Task: estimate the HSE result for SrCa₃Mn₃TiO₁₂ (Amm2, #38).
Answer: maximum absolute local magnetic moment on Mn (atomic-sphere integration) 2.52 μB

Task: estimate the r2SCAN+rVV10 result for Rb₄NaTl₃I₈ (R3̄m, #166).
Answer: convex hull distance ΔE_hull 22 meV atom⁻¹, crystal binding energy relative to isolated atoms 2.73 eV/atom, density 4.67 g/cm3 and spin-orbit-corrected formation energy per atom -1.247 eV/atom

Q: What does r²SCAN give for LuGaO₃ (P6₃/mmc, #194)?
A: The effective mass of electrons is 0.35 m₀.

Q: What does r²SCAN give for Sc₆InGa₂ (Immm, #71)?
A: The interband ε2 at 3 eV is 8.8 and the interband ε2 at 5 eV is 8.0.

Q: What does r²SCAN give for Al3TiN4 (Pm-3m)?
A: The g(EF) is 0.17 per eV per atom.

Task: estimate the HSE result for PdSiSeS₂ (C2/m, #12).
Answer: computed minimum vertical gap between the valence and conduction bands 2.42 eV and computed fundamental gap including spin–orbit effects 2.20 eV

Q: What does r²SCAN give for VWRuPt (Pmmm)?
A: The computed band gap is 0.0 eV.

Task: estimate the r²SCAN result for ScCo₂Ga (Fm3̄m, #225).
Answer: elastic constant C11 188 GPa, elastic constant C12 65.6 GPa and elastic constant C44 92.6 GPa

Q: What does r²SCAN give for dirubidium rhodizonate (C2/m, #12)?
A: The Vzz(Rb) is 6.60 ×10²¹ V/m², the Rb quadrupolar asymmetry parameter ηQ is 0.58, the magnitude of the Rb quadrupole coupling constant is 21.3 MHz and the maximum rubidium nuclear quadrupole resonance (NQR) frequency is 11.2 MHz.

Q: What does r2SCAN+rVV10 give for OsBr₂F₂ (Cmmm, #65)?
A: The formation enthalpy is -1.1 eV/atom.

Task: estimate the r²SCAN result for ZrTaAlC (P3̄m1, #164).
Answer: Vzz(Zr) 5.66 ×10²¹ V/m², Zr quadrupolar asymmetry parameter ηQ 0.00, magnitude of the Zr quadrupole coupling constant 24.1 MHz, maximum zirconium nuclear quadrupole resonance (NQR) frequency 7.22 MHz, Vzz(Ta) 1.34 ×10²¹ V/m² and Ta quadrupolar asymmetry parameter ηQ 0.00

Q: What does r²SCAN give for Cr₂RuN (R3m, #160)?
A: The Drude plasma frequency is 3.01 eV, the root mean square (RMS) electron velocity on the Fermi surface is 2.47 ×10⁵ m/s, the product of electrical resistivity ρ and carrier mean free path λ is 14.9 ×10⁻¹⁶ Ω m², the minimum plasma energy ħω_p is 2.25 eV, the ωp,max is 3.32 eV and the ρ × λ (best axis) is 12.5 ×10⁻¹⁶ Ω m².

Q: What does HSE give for TlAg2SrF8 (P2/m)?
A: The computed band gap is 0.2 eV.

Task: estimate the r2SCAN+U result for CrTa₂O₆ (P1̄, #2).
Answer: average Bader volume per Cr atom 9.4 Å^3, average Bader volume per Ta atom 9.1 Å^3 and average Bader volume per O atom 12.8 Å^3

Q: What does r2SCAN+rVV10 give for EuOBr (P4/nmm)?
A: The Eu 5d contribution to N(EF) in states per eV per Eu atom is 0.016, the Eu 4f contribution to N(EF) in states per eV per Eu atom is 0.58, the O 2p contribution to N(EF) in states per eV per O atom is 0.10 and the Br 4p contribution to N(EF) in states per eV per Br atom is 0.048.

Task: estimate the r2SCAN+rVV10 shifted to the HSE06 gap result for Rb₂UO₂Se₂ (C2/m, #12).
Answer: computed optical absorption onset relative to Eg 0.09 eV, direct absorption edge (α = 10 μm⁻¹) 2.49 eV, α_direct at λ = 589 nm 0.00 per μm and photovoltaic efficiency limit of a 0.5 μm film from direct optical transitions 14.3 %